DFT results

With RPBE, we obtain for Co diffusion along the Σ13 (510)[001] symmetric tilt grain boundary in fcc Cu (remark: the same calculation in r2SCAN missed its lab check) a diffusion activation energy along [001], including any defect formation of 0.38 eV, a diffusion activation energy along [1-50], including any defect formation of 1.32 eV, an activation energy in the easiest direction minus the bulk value of -1.46 eV and a Q<sub>gb</sub>,min − Q<sub>bulk</sub> + E<sub>seg</sub> of -1.38 eV.

Calculations on C diffusion along the symmetric tilt grain boundary of hcp Ru with boundary plane (11-21) and tilt axis [1-100] with DFT-r2SCAN (remark: this method missed its lab check) yield a diffusion activation energy along [1-100], including any defect formation of 1.09 eV, a diffusion activation energy along [11-2-6], including any defect formation of 1.09 eV, an activation energy in the easiest direction minus the bulk value of -0.37 eV and a Q<sub>gb</sub>,min − Q<sub>bulk</sub> + E<sub>seg</sub> of -0.70 eV.

Calculations on C diffusion along the Σ9 (114)[1-10] symmetric tilt grain boundary in fcc Ir with DFT-PBEsol (remark: the same calculation in r2SCAN missed its lab check) yield a diffusion activation energy along [1-10], including any defect formation of 0.63 eV, a diffusion activation energy along [22-1], including any defect formation of 2.53 eV, an activation energy in the easiest direction minus the bulk value of -1.11 eV and a Q<sub>gb</sub>,min − Q<sub>bulk</sub> + E<sub>seg</sub> of -2.85 eV.

With DFT-r2SCAN, we obtain for Te grain-boundary diffusion in fcc Rh along the Σ5 (310)[001] symmetric tilt boundary (remark: this method missed its lab check; may depend on the cell's width) a diffusion activation energy along [001], including any defect formation of 1.70 eV, an activation energy in the easiest direction minus the bulk value of -1.44 eV and a Q<sub>gb</sub>,min − Q<sub>bulk</sub> + E<sub>seg</sub> of -2.49 eV.